Computed values

PET-MAD-S 1.6 (machine-learned potential) predicts that Mg2Sc2Pt3 (R-3m) has a K0 of 98 GPa.

vdW-DF-C09 gives Hf3Rh6ZnGa2 (Immm) an electronic density of states near the Fermi level (within about 0.4 eV) of 0.548 states/eV per atom.